MACE-MPA-0 (machine-learned potential) predicts that Rh2Cd3 [P-3m1] (remark: without LO-TO splitting) has a highest-frequency Γ mode without LO–TO splitting of 187 cm-1.
r²SCAN gives Ni2Ag2Sn3 [Amm2] (remark: without LO-TO splitting) a highest-frequency Γ mode without LO–TO splitting of 204 cm-1.
SevenNet-0 (machine-learned potential) gives Mg2ZrTiIr2Zn2 [P-4m2] (remark: without LO-TO splitting) a highest-frequency Γ mode without LO–TO splitting of 275 cm-1.
GGA-PBEsol gives GaScO3 [R3m] (remark: without LO-TO splitting) a highest-frequency Γ mode without LO–TO splitting of 720 cm-1.
HSE06 gives Ba2CoLiN [P4/mmm] (remark: without LO-TO splitting) a highest-frequency Γ mode without LO–TO splitting of 720 cm-1.
PET-OMAD-S (machine-learned potential) gives ScGa3Al2N6 [C222] (remark: without LO-TO splitting) a highest-frequency Γ mode without LO–TO splitting of 713 cm-1.
PET-MAD-S 1.6 (machine-learned potential) predicts that Cd6BeS3Te4 [R3m] (remark: without LO-TO splitting) has a highest-frequency Γ mode without LO–TO splitting of 458 cm-1.
GGA-PBEsol gives Y4BiS3 [I4/mmm] (remark: without LO-TO splitting) a highest-frequency Γ mode without LO–TO splitting of 339 cm-1.
PET-OMAD-S (machine-learned potential) predicts that AlInS2 [R3m] (remark: without LO-TO splitting) has a highest-frequency Γ mode without LO–TO splitting of 395 cm-1.
PET-OMat-S (machine-learned potential) gives Ba2Ag4In3Ga [P-4m2] (remark: doubtful: it relaxed to a cell whose proportions differ from the given one's by over 8%; without LO-TO splitting) a highest-frequency Γ mode without LO–TO splitting of 138 cm-1.
PET-MAD-S 1.6 (machine-learned potential) gives Ba2SrAl2As4 [C2/m] (remark: without LO-TO splitting) a highest-frequency Γ mode without LO–TO splitting of 371 cm-1.
PET-OMat-S (machine-learned potential) predicts that LuHfN2 [R-3m] (remark: without LO-TO splitting) has a highest-frequency Γ mode without LO–TO splitting of 557 cm-1.